First-principles data

Compound  Case  Functional  Remark  ΔE vs. bulk rutile (P42/mnm) + free H₂O at 0 K [meV per cation]  Energy of the parent bulk crystal relative to bulk rutile (P42/mnm) [meV per cation]
freestanding anatase (I41/amd) TiO₂ (001) slab with 6 cation layers  3 adsorbed H₂O per face in a 2×2 cell (57 Å²)  r²SCAN on r²SCAN+rVV10 geometries  not checked against measurements; these methods wrongly put other TiO2 phases below rutile  6.8  -42.5